First-principles data

Formula  Case  Theory  Remark  ΔH(298 K) of reaction [eV]
reaction Rh(EtCp)(cod)(g) + 30 HCOOH(g) → Rh(s) + 45 CO(g) + 51/2 H2(g) + 15 H2O(g)  cod: 1,5-cyclooctadiene  ωB97M-V with measured sublimation enthalpies  this method missed its lab check  29.10
reaction 1/2 [ScI3]2(g) + 4 SiHCl3(g) → ScSi(s) + 3 SiCl3I(g) + 1/2 H2(g) + 3 HCl(g)  -  CCSD(T) with measured sublimation enthalpies and rev-vdW-DF2's formation energy of the solid  -  3.79
reaction W((CH3)3CN)2(N(CH3)2)2(g) + 2 (CH3)2NNH2(g) → W(s) + 4 HN(CH3)2(g) + 3 CH3NCH2(g) + CH3CN(g)  -  ωB97M-V with measured sublimation enthalpies  this method missed its lab check  2.24